Q: What does r2SCAN meta-GGA give for Sn<sub>3</sub>B<sub>4</sub>O<sub>9</sub> [P2<sub>1</sub>/c]?
A: The electron density of states mass is 1.9 m_e, the effective density of conduction states at 300 K is 6.8e+19 per cm³, the distance to the next conduction band is 0.14 eV, the hole mass is 1.4 m_e, the hole density of states mass is 1.6 m_e and the effective density of valence states at 300 K is 5.2e+19 per cm³.

Task: estimate the r2SCAN meta-GGA result for Y<sub>2</sub>AuAl [P4/mmm].
Answer: absorption of a small sphere in water (400 to 700 nm) 18 μm²/μm³ and absorption of a small sphere in water (700 to 1350 nm) 5.2 μm²/μm³